Computed values

Formula & Space group & System & Method & Remark & Isotropic ¹⁹F hyperfine coupling a [MHz] & Axial ¹⁹F hyperfine coupling b (A∥ = a + 2b) [MHz] \\
\hline
ZrHfO$_4$ & Pc, no. 7 & complex of an aluminum-for-zirconium substitution and a fluorine-for-oxygen substitution, polar orthorhombic phase, Hf and Zr in alternate (001) planes, charge +1, spin 1/2, on the O site with 2 Hf and 1 Zr at a mean 2.11 Å, about C1 symmetry, nucleus: F with 2 Hf at 2.11 to 2.26 Å and 1 Al at 2.29 Å, part of the defect, 2.92 Å from the atom with the most spin & r2SCAN on HSE06 geometries & a lower, rearranged state exists; in a test radical the isotropic part was over 25% off the all-electron value & -8.74 & 1.68 \\
HfO$_2$ & Pca2$_1$, no. 29 & complex of a fluorine-for-oxygen substitution and a titanium-for-hafnium substitution, charge +2, spin 1/2, on the O site with 3 Hf at a mean 2.10 Å, about C1 symmetry, nucleus: F with 2 Hf at 2.10 to 2.22 Å and 1 Ti at 2.47 Å, part of the defect, 2.77 Å from the atom with the most spin & r2SCAN on HSE06 geometries & the electron may be partly the host's own; in a test radical the isotropic part was over 25% off the all-electron value & -9.24 & 1.25 \\